First-principles data

Within BEEF-vdW, InCu3 (100) (I4/mmm) (9.5 Å thick) (remark: doubtful: it includes the strain energy of another functional's geometry) is found to have an E_surf of 1.1 J m-2. A neutral native Cu interstitial in In2CuAgAu2 (P-4m2) (24-atom supercell, elemental reference states) was studied in SevenNet-0 (machine-learned potential) (remark: doubtful: it relaxed to a cell whose proportions differ from the given one's by over 8%), where its defect formation enthalpy ΔHf equals -0.2 eV.